Calculated properties

TaB₂ (tantalum diboride) (P6/mmm), germanium diffusing by the vacancy mechanism, Ta-site substitutional–vacancy pair, vacancy also on the Ta site
functional: PBEsol on r²SCAN geometries
remark: not checked against measurements
Eb(solute–vacancy), with Eb > 0 for attraction: 0.04 eV

alpha-gallium mononitride, Mn_Ga-Sc_Ga pair, charge +2, spin 1, about Cs symmetry, nucleus: Ga with 4 N at 1.92 to 2.04 Å, 3.2 Å from the atom with the most spin, mean of 2 alike
functional: HSE06
nuclear quadrupole coupling constant (NQCC) of gallium-69: 28.6 MHz
quadrupolar asymmetry parameter ηQ: 0.17
Voronoi atomic spin population ρ: 0.008 electrons
local s-channel spin population (PAW-sphere projection): 0.003 electrons
PAW-sphere p spin population of the atom: 0.006 electrons

SiC (carborundum) (F4̄3m), O interstitial at the C-core 90° Shockley partial dislocation, Burgers vector 1/6⟨112⟩, line along ⟨110⟩, glide plane (111), core structure: glide set, with the double-period reconstruction, one defect per 12.3 Å of line
functional: r²SCAN
remark: not checked against measurements
charge transition level ε(+2/+1) at the dislocation core, relative to the bulk VBM: 1.11 eV

Ga vacancy near the interface of a SiO₂ layer on a GaN(11̄00) substrate, 1.5 Å into the GaN from interface 2, site bonded to 4 N
functional: HSE06
remark: one site in one model; this method missed its lab check
one third of the trace of the 14N hyperfine tensor A, atom with the most spin, charge state -1: 17.8 MHz

a-InGaZnO (In:Ga:Zn = 2:3:1), O atom (bonded to 1 In and 2 Ga; 2.75 Å from the defect) at an O vacancy holding one H (charge -1; as H on metal; the missing O was bonded to 2 In and 2 Ga; nearest metals Ga at 1.8 Å, In at 2.4 Å, Ga at 2.5 Å, In at 3.1 Å and In at 3.3 Å)
functional: HSE06 on r²SCAN geometries
remark: such values missed their lab check; a learned potential made the glass; it may ionize in a larger cell; metals trap two of the electrons, and in HSE06 such forms are almost never as stable as charge +1
nuclear quadrupole coupling constant C_Q of ¹⁷O: 4.33 MHz

reaction Ru(dmbd)(CO)3* → Ru(CO)3* + dmbd* on Al-terminated RuAl(100) precovered with 1.9 CH3CH(CH2)CH3 per nm², 1.61 nm² cell, dmbd: 2,3-dimethylbutadiene
functional: optB88-vdW//rev-vdW-DF2
remark: the same calculation in rev-vdW-DF2 missed its lab check on clean surfaces' barriers; DFT didn't follow the whole path; the clean surface's value is doubtful
ΔEa,app (covered − clean), with gas-phase reference states: -0.27 eV

Cu (copper) (Fm3̄m), Ta randomly substituted for Cu, 5.8 defects per 100 lattice sites
functional: LDA on PBEsol geometries
electronic density of states at the Fermi energy, N(EF): 0.39 states/(eV atom)

reaction Cu(hfac)2* → Cu(CF3C(O)CC(CF3)O)(hfac)* + H* on Al-terminated θ-CuAl2(001) precovered with 2.7 C2H5 per nm², 1.83 nm² cell, hfac: hexafluoroacetylacetonate
functional: rev-vdW-DF2
remark: this method missed its lab check on clean surfaces' barriers; the surface itself rearranges; it may split as it lands; a lower path, on which other bonds change too, may exist; further bonds break past the saddle
activation barrier relative to the adsorbed reactant: 2.82 eV

WN (tungsten mononitride) (Pm3̄m), Sn_N
functional: PBEsol on r²SCAN geometries
remark: not checked against measurements
Sn impurity formation energy, referenced to bulk Sn and N₂: 6.11 eV

near-interface Si dangling bond backed by three Si, HfO₂ on Si(001), 0.7 Å into the Si from interface 2, the lower (001) face of Si against HfO2, total charge 0, reaction: Si-H + HCl → Si-Cl + H2
functional: r²SCAN
remark: one path at one site in one model; not checked against measurements
reaction energy for infinitely separated reactants and products: -0.87 eV

2×1-reconstructed Ge(001), otherwise H-terminated, reaction H* + Cl* → HCl(g) (recombinative desorption) at neighbouring atoms of two dimers in one row (Ge-H and Sn-Cl), slab model with a 2.56 nm² lateral cell
functional: RPBE//r²SCAN+rVV10
remark: not checked against measurements
reaction energy ΔEr to the isolated products: 1.45 eV

(111)-oriented Si slab with one Si-H bond per top atom, to which 5.2 HF per nm² is then added, recoil ejection of F from the surface, outermost F atom with 1 F-Si bond to the surface, 8.741 eV recoil along the outward surface normal, 1.15 nm² cell, 0 K, single trajectory
functional: r²SCAN molecular dynamics
fluorine height increase Δh at 71.68 fs: 3.53 angstrom